Within transition-state theory on HSE06-D3(BJ)//r2SCAN+rVV10 with a ωB97M-V cluster correction, the etch step H(g) → H (on its neighbour Si), with the surface's Si-Si parted (the first reaction of H• near the Si-Si back bond of (*Si)2(*SiCl)SiCl) on Si(100)-(2×1), with one Cl on each dimer atom (1.18 nm² cell) (remark: r2SCAN+rVV10 missed its lab check on barriers; a lower path may exist; another bond may react more easily; semilocal DFT tends to lower or remove radicals' barriers; the saddle may be that of another motion) is found to have a log10 of the rate in s⁻¹ at which a free site reacts over the barrier with the gas at 1 Torr, 25 °C of 3.9, a log10 of the rate in s⁻¹ at which a free site reacts over the barrier with the gas at 1 Torr, 250 °C of 4.5 and a log10 of the rate in s⁻¹ at which a free site reacts over the barrier with the gas at 1 Torr, 600 °C of 4.8.

Within transition-state theory on RPBE//r2SCAN+rVV10, the etch step (*O)2SiF2 + HF(g) → (*O)SiF3 + *OH (HF breaking the Si-O back bond, with a neighbouring group of the surface as the proton's relay) on a-SiO2 with 4.1 OH/nm² (initial first coordination shell of one Si: F at 1.58, 1.58 Å and O at 1.59, 1.61 Å, in-plane cell area 1.45 nm²) (remark: r2SCAN+rVV10 missed its lab check on barriers; one patch of a glass that a learned potential made; one site of one small amorphous model; the surface is metastable, as it has a lower form) is found to have a log10 of the rate in s⁻¹ at which a free site reacts over the barrier with the gas at 1 Torr, 25 °C of -31.2, a log10 of the rate in s⁻¹ at which a free site reacts over the barrier with the gas at 1 Torr, 250 °C of -16.8, a log10 of the rate in s⁻¹ at which a free site reacts over the barrier with the gas at 1 Torr, 600 °C of -9.2, a log10(k/s⁻¹) from the adsorbed state at 25 °C of -25.7, a log10(k/s⁻¹) from the adsorbed state at 250 °C of -9.3 and a log10(k/s⁻¹) from the adsorbed state at 600 °C of -0.7.

The reaction HfCl4 → HfCl3* + Cl* (dissociative adsorption) on monolayer h-BN (cell area 1.35 nm²) was studied in transition-state theory on r2SCAN+rVV10 (remark: this method missed its lab check on barriers; the saddle may be that of another motion), where its decadic logarithm of the rate of passage over the barrier (s⁻¹ per empty site) starting from gas at 1 Torr and 100 °C equals -31.7, its decadic logarithm of the rate of passage over the barrier (s⁻¹ per empty site) starting from gas at 1 Torr and 200 °C equals -25.0, its decadic logarithm of the rate of passage over the barrier (s⁻¹ per empty site) starting from gas at 1 Torr and 300 °C equals -20.6, its decadic logarithm of the rate of passage over the barrier (s⁻¹ per empty site) starting from gas at 1 Torr and 400 °C equals -17.5, its log10(k/s⁻¹) from the adsorbed state at 100 °C equals -25.0 and its log10(k/s⁻¹) from the adsorbed state at 200 °C equals -17.3.

The etch step (*N)2HfF2 + H2O(g) → (*N)HfF2(OH) + *NH (H2O breaking the Hf-N back bond; once the site has reacted with 1 HF; Hf in place of the reacting Si atom; the site also has a dative bond to *NH; the site also has a dative bond to *NH2) on β-Si3N4(0001) with a mixed termination of 6.0 NH2 nm⁻² and 6.0 NH nm⁻² (cell area 1.50 nm²) was studied in transition-state theory on HSE06-D3(BJ)//r2SCAN+rVV10 (remark: r2SCAN+rVV10 missed its lab check on barriers; a higher saddle may lie on the way), where its log base 10 of the number of barrier crossings per second per open site from the gas at 25 °C and 1 Torr equals -10.2, its log base 10 of the number of barrier crossings per second per open site from the gas at 250 °C and 1 Torr equals -5.2, its log base 10 of the number of barrier crossings per second per open site from the gas at 600 °C and 1 Torr equals -2.4, its log10(k/s⁻¹) for barrier crossing from the adsorbed state at 25 °C equals -8.9, its log10(k/s⁻¹) for barrier crossing from the adsorbed state at 250 °C equals -0.1 and its log10(k/s⁻¹) for barrier crossing from the adsorbed state at 600 °C equals 4.5.

The reaction SnH4(g) → SnH3* + H* (dissociative adsorption) at the two atoms of one dimer (bare Ge and bare Ge) on otherwise H-covered Ge(001)-2×1 (2.56 nm² cell) was studied in transition-state theory on r2SCAN+rVV10 (remark: this method missed its lab check on barriers), where its decadic logarithm of the rate per available site in 1/s, from the gas phase over the barrier, at 1 Torr and 400 °C equals 4.6, its decadic logarithm of the rate per available site in 1/s, from the gas phase over the barrier, at 1 Torr and 500 °C equals 4.3, its log10(k/s⁻¹) from the adsorbed state at 300 °C equals 10.8, its log10(k/s⁻¹) from the adsorbed state at 400 °C equals 11.0 and its log10(k/s⁻¹) from the adsorbed state at 500 °C equals 11.2.

Within transition-state theory on r2SCAN+rVV10, the reaction Ge2H6(g) → GeH3* + GeH3* (dissociative adsorption; GeH3 goes to the Si atom and GeH3 to the Ge atom) at the two atoms of one dimer (bare Si and bare Ge) on strained Si0.5Ge0.5(001)-(2×1):H, lattice-matched in plane to Si (−2.0%), with the reaction site excluded from the H coverage (2.36 nm² supercell) (remark: this method missed its lab check on barriers; a lower path may exist; one random arrangement of the alloy) is found to have a decadic logarithm of the rate per available site in 1/s, from the gas phase over the barrier, at 1 Torr and 400 °C of -0.2, a decadic logarithm of the rate per available site in 1/s, from the gas phase over the barrier, at 1 Torr and 600 °C of 0.3, a decadic logarithm of the rate per available site in 1/s, from the gas phase over the barrier, at 1 Torr and 800 °C of 0.7, a decadic logarithm of the rate per available site in 1/s, from the gas phase over the barrier, at 1 Torr and 1000 °C of 0.9, a log10(k/s⁻¹) from the adsorbed state at 400 °C of 6.7 and a log10(k/s⁻¹) from the adsorbed state at 600 °C of 8.0.

The reaction SiH2(g) + CH3* → CH2(SiH3)* (insertion in a surface bond) at a surface C atom on otherwise H-covered 4H-SiC(000-1) (a neighbouring C bears H, 0.98 nm² cell) was studied in transition-state theory on HSE06-D3(BJ)//r2SCAN+rVV10 (remark: not checked against measurements; a structure isn't fully relaxed), where its decadic logarithm of the rate per available site in 1/s, from the gas phase over the barrier, at 1 Torr and 1100 °C equals 1.5, its decadic logarithm of the rate per available site in 1/s, from the gas phase over the barrier, at 1 Torr and 1350 °C equals 1.8 and its decadic logarithm of the rate per available site in 1/s, from the gas phase over the barrier, at 1 Torr and 1600 °C equals 2.0.